With HSE06, we obtain for C on N's site next to Ge on Al's site in wurtzite AlN in P63mc (charge -1, spin 1/2, about Cs symmetry, nucleus: Al with 4 N at 1.88 to 1.90 Å, 5.23 Å from the atom with the most spin, mean of 2 alike) (remark: this charge is never the stable one) an e²qQ/h of ²⁷Al of 1.94 MHz, an EFG asymmetry parameter η of 0.30, a Voronoi atomic spin population ρ of 0.003 electrons, a site-projected net spin of s character (PAW sphere) of 0.001 electrons and a site-projected net spin of p character (PAW sphere) of 0.001 electrons. Calculations on Mn on Al's site in α-Al2O3 in R-3c (charge +1, spin 3/2, about C3 symmetry, nucleus: Al with 6 O at 1.85 to 1.96 Å, 3.28 Å from the atom with the most spin, mean of 3 alike) with HSE06 (remark: the sign means little, as η is near 1) yield an e²qQ/h of ²⁷Al of -1.82 MHz and an EFG asymmetry parameter η of 0.98.